| formula | case | method | remark | result |
|---|---|---|---|---|
| a shorted capacitor of polar (Pca21) Hf0.5Zr0.5O2 (111) between Ir(111) electrodes | 6 cation planes thick, ordered alloy, fcc Ir strained to fit the film, abrupt single-domain model, polarization counted from cubic fluorite, with 1/2 O removed and 1/2 N added for each outermost cation at its top interface, at the bottom electrode | PBEsol with a finer k-mesh on r2SCAN+rVV10 geometries | the same calculation in r2SCAN+rVV10 missed its lab check; includes any change in the interface's bonding | n-type Schottky barrier for P away from the electrode relative to P toward it -0.17 eV |
| H2PO4⁻-promoted Si–O bond hydrolysis of the SiO2 cluster model Si(OSiH3)3-OH in water | 3 extra explicit H2O, [etchant] = 1 M, associative pathway | ωB97M-V/SMD//B3LYP-D4 | this method missed its lab check | G_rel of the 4th TS (Si–O bond-breaking step, 25 °C, separated reactants as reference) 54.4 kJ/mol; relative free energy of the product complex (PC) at 25 °C, with the sum of the isolated reactants set to zero 22.0 kJ/mol |
| the gas-phase protolysis MoH2Cp2 + H2O2 → MoH(OOH)Cp2 + H2 | - | transition-state theory with Eckart tunneling on PBE0-D3(BJ)//ωB97X-D3(BJ) | the same calculation in ωB97M-V missed its lab check on rates | log₁₀[k∞(100 °C)/(cm³ molec⁻¹ s⁻¹)] -40.7; log₁₀[k∞(200 °C)/(cm³ molec⁻¹ s⁻¹)] -35.0; log₁₀[k∞(300 °C)/(cm³ molec⁻¹ s⁻¹)] -31.2; log₁₀[k∞(400 °C)/(cm³ molec⁻¹ s⁻¹)] -28.5 |
| monoclinic HfO2 (P21/c) with compensating vacancies on 1.56% of the O sites and 6.25 cat.% La successively filling adjacent cation planes perpendicular to the b axis of the polar phase | no external stress, supercell composition Hf30La2O63 | HSE06 on r2SCAN+rVV10 geometries | not checked against measurements | E_HOMO − E_HOMO(polar Pca2_1 phase), anion-aligned -0.08 eV; conduction band minimum relative to that of the polar Pca21 phase (aligned at the anions) -0.03 eV |